First-principles data

When a free-standing (101) film of 4 cation layers cut from polar orthorhombic (Pca21) Hf0.5Zr0.5O2 (polar axis c, Hf and Zr in alternate planes, with 1 × (OH⁻ added on the positive face and H⁺ added on the negative face) per 37 Å² cell) is calculated with r²SCAN+rVV10 (remark: not checked against measurements; sensitive to the arrangement of H; the k-mesh can miss a band edge), the EA (bulk band edge, positive polar face) is 1.89 eV.